First-principles data

1. Al6P2NAs3 in P31m, #157: SCAN (remark: doubtful) average electron effective mass 0.20 m₀